Q: What does DFT-PBEsol give for Bi2O7Si2 (C2/m) (+1% (001) biaxial strain)?
A: The mh* (harmonic average over directions) is 0.891 m_0, the E_strained − E_unstrained is 1.152 meV per atom and the average in-plane stress (tensile positive) is 1.492 GPa.

Q: What does mBEEF give for F2GeO6P2 (P-3)?
A: The mh* (harmonic average over directions) is 3.146 m_0.

Q: What does DFT-r2SCAN give for Al2As2In3P3 (R3m) (under 1 GPa)?
A: The mh* (harmonic average over directions) is 0.235 m_0.

Q: What does DFT-PBEsol give for BaSbH (P1) (+3% biaxial strain in the (010) plane) (remark: doubtful: the gap is so narrow that the bands may be inverted)?
A: The mh* (harmonic average over directions) is 0.581 m_0.